LDA run on wurtzite GaN alloyed with Mg and Zr at 8.33% and 8.33% of the cation sites, respectively, 0 GPa, one Ga40Mg4Zr4N48 quasirandom supercell, spatially uniform +P to −P switching through P6_3/mmc (remark: the same calculation in r2SCAN+rVV10 missed its lab check; real films switch at far lower fields) finished: intrinsic coercive field from the path's steepest slope (forward) = 30.6 MV/cm, intrinsic coercive field from the path's steepest slope (backward) = 29.0 MV/cm